Calculated properties

Task: estimate the harmonic free energies on RPBE//rev-vdW-DF2 result for an adlayer of atomic Cl on Al/Ru-terminated RuAl(110) (1.01 nm² cell) (remark: not checked against measurements; rough, and ignores reactions).
Answer: equilibrium coverage at 200 °C and 10 Pa Cl2 7.9 per nm², equilibrium coverage at 300 °C and 10 Pa Cl2 7.9 per nm² and equilibrium coverage at 400 °C and 10 Pa Cl2 7.9 per nm²